Computed values

compound & space group & case & theory & remark & result \\
\hline
TiV$_3$C$_2$P$_2$ & P3m1, No. 156 & - & rev-vdW-DF2 & - & electronic density of states near the Fermi level (within about 0.4 eV) 0.404 states/eV per atom \\
CuAl2Ru2 & P4/m & - & MS-PBEl & - & electronic density of states near the Fermi level (within about 0.4 eV) 0.604 states/eV per atom \\
CeIrAlH$_2$ & P6$_3$/mmc, No. 194 & F-for-H substitution, 1 of 12 replaced & HSE & doubtful: the cells may be in different spin or electronic states, so their differences needn't come from the stated change & electronic density of states near the Fermi level (within about 0.4 eV) 0.320 states/eV per atom; spin polarization near E$_F$ 4.07 %; total spin magnetic moment of the cell 6.949 Bohr magnetons; max. atomic spin moment m$_s$ 0.970 Bohr magnetons \\
TaMoIr$_2$Co$_4$ & Amm2, No. 38 & neutral Ta-site vacancy, supercell of 32 atoms & r2SCAN+rVV10 & - & electronic density of states near the Fermi level (within about 0.4 eV) 0.726 states/eV per atom; spin polarization near E$_F$ -34.70 %; total spin magnetic moment of the cell 17.55 Bohr magnetons; max. atomic spin moment m$_s$ 1.672 Bohr magnetons \\